{"formula": "Y3Ag2Al", "sg": "P-3m1, #164", "case": "(10-10)-oriented surface, 4.4 Å film", "xc": "TM", "density of states within about 0.2 eV of the Fermi energy [states/eV per atom]": 1.211}
{"formula": "Pd3S", "sg": "Cmcm", "case": "(100) surface, 7.3 Å film", "xc": "PBEsol", "density of states within about 0.2 eV of the Fermi energy [states/eV per atom]": 0.497}
{"formula": "Ni3Au2CuSn6", "sg": "P-31m, #162", "case": "(10-10)-oriented surface, 12.2 Å film", "xc": "r²SCAN+rVV10", "density of states within about 0.2 eV of the Fermi energy [states/eV per atom]": 0.527}
{"formula": "MnFe3", "sg": "P6_3/mmc, #194", "case": "(0001)-oriented surface, 5.8 Å film", "xc": "HSE06", "density of states within about 0.2 eV of the Fermi energy [states/eV per atom]": 0.498, "spin polarization P close to the Fermi level [%]": -26.30, "maximum atom-resolved spin moment [Bohr magnetons]": 4.241}
{"formula": "TaCoNi", "sg": "I4mm, #107", "case": "(100)-oriented surface, 7.8 Å film", "xc": "MVS", "density of states within about 0.2 eV of the Fermi energy [states/eV per atom]": 0.745, "spin polarization P close to the Fermi level [%]": -20.09, "maximum atom-resolved spin moment [Bohr magnetons]": 1.564}
{"formula": "PtCu3", "sg": "I4/mmm", "case": "(100) surface, 3.7 Å film", "xc": "PBEsol", "remark": "doubtful", "density of states within about 0.2 eV of the Fermi energy [states/eV per atom]": 0.515}
{"formula": "Pd4Ag", "sg": "Immm, #71", "case": "(001)-oriented surface, 13.8 Å film", "xc": "HISS", "density of states within about 0.2 eV of the Fermi energy [states/eV per atom]": 0.789}
{"formula": "RuRh4Al5", "sg": "P4/mmm", "case": "(101) surface, 5.8 Å film", "xc": "HSE06", "density of states within about 0.2 eV of the Fermi energy [states/eV per atom]": 0.351}
{"formula": "NiAu", "sg": "P4/nmm, #129", "xc": "r²SCAN", "density of states within about 0.2 eV of the Fermi energy [states/eV per atom]": 0.728, "average Fermi velocity [10⁵ m/s]": 3.779, "maximum atom-resolved spin moment [Bohr magnetons]": 0.735}
{"formula": "TaPt", "sg": "Cmcm, #63", "case": "(110)-oriented surface, 8.1 Å film", "xc": "r²SCAN", "density of states within about 0.2 eV of the Fermi energy [states/eV per atom]": 0.540}
{"formula": "Cu3Au-type ZrPt3", "xc": "PBEsol", "density of states within about 0.2 eV of the Fermi energy [states/eV per atom]": 0.163, "average Fermi velocity [10⁵ m/s]": 3.787}
{"formula": "tetragonal cerium dicarbide", "case": "(110)-oriented surface, 7.9 Å film", "xc": "HSE06", "density of states within about 0.2 eV of the Fermi energy [states/eV per atom]": 0.806}
{"formula": "Rh6CoPt2", "case": "(100)-cut slab, about 11 Å thick (on the ordered crystal's own axes), with Cu for the outermost Rh", "xc": "PBEsol", "density of states within about 0.2 eV of the Fermi energy [states/eV per atom]": 1.496, "spin polarization P close to the Fermi level [%]": -0.98, "maximum atom-resolved spin moment [Bohr magnetons]": 1.763}
{"formula": "Y2Ni3", "sg": "Cmce, #64", "case": "(110)-oriented surface, 8.8 Å film", "xc": "vdW-DF-cx", "density of states within about 0.2 eV of the Fermi energy [states/eV per atom]": 0.827}
{"formula": "Nb2CP", "sg": "P6_3/mmc, #194", "xc": "r²SCAN", "density of states within about 0.2 eV of the Fermi energy [states/eV per atom]": 0.322}
{"formula": "U2Pd2In", "sg": "P4/mbm", "case": "(100) surface, 11.2 Å film", "xc": "SOGGA", "density of states within about 0.2 eV of the Fermi energy [states/eV per atom]": 2.820, "spin polarization P close to the Fermi level [%]": 73.13, "maximum atom-resolved spin moment [Bohr magnetons]": 2.572}
{"formula": "Ti2MoGe2Si4", "case": "(001)-cut slab, about 13 Å thick (on the ordered crystal's own axes), with Ni for the outermost Si", "xc": "PBEsol", "density of states within about 0.2 eV of the Fermi energy [states/eV per atom]": 0.874}
{"formula": "Hf6AgSb2", "case": "(10-10)-cut slab, about 13 Å thick (on the ordered crystal's own axes), with Zr for the outermost Hf", "xc": "HSE06", "density of states within about 0.2 eV of the Fermi energy [states/eV per atom]": 0.635}
{"formula": "CoPtNi5", "sg": "R3m, #160", "case": "(11-20)-oriented surface, 5.1 Å film", "xc": "r²SCAN", "density of states within about 0.2 eV of the Fermi energy [states/eV per atom]": 0.900, "spin polarization P close to the Fermi level [%]": -61.25, "maximum atom-resolved spin moment [Bohr magnetons]": 2.033}
{"formula": "Co5GeSi4", "sg": "P4/m, #83", "xc": "BLYP", "density of states within about 0.2 eV of the Fermi energy [states/eV per atom]": 0.644}
{"formula": "Sc2InN", "sg": "P6_3/mmc, #194", "xc": "PBEsol", "density of states within about 0.2 eV of the Fermi energy [states/eV per atom]": 0.555, "G_H [GPa]": 70.98, "Hill-averaged Young's modulus [GPa]": 174.7, "second-order elastic constant C11 [GPa]": 214.9, "second-order elastic constant C12 [GPa]": 67.53, "second-order elastic constant C13 [GPa]": 49.76}
{"formula": "VSnO4", "sg": "I4_1md, #109", "case": "(110)-oriented surface, 13.9 Å film", "xc": "r²SCAN", "density of states within about 0.2 eV of the Fermi energy [states/eV per atom]": 0.179, "spin polarization P close to the Fermi level [%]": 99.62, "maximum atom-resolved spin moment [Bohr magnetons]": 1.069}
{"formula": "Pt2Au", "sg": "I4/mmm, #139", "case": "(110)-oriented surface, 9.9 Å film", "xc": "HSEsol", "density of states within about 0.2 eV of the Fermi energy [states/eV per atom]": 0.775}
{"formula": "TiCrC", "sg": "R3m, #160", "case": "(11-20)-oriented surface, 8.9 Å film", "xc": "HSE06", "density of states within about 0.2 eV of the Fermi energy [states/eV per atom]": 0.352}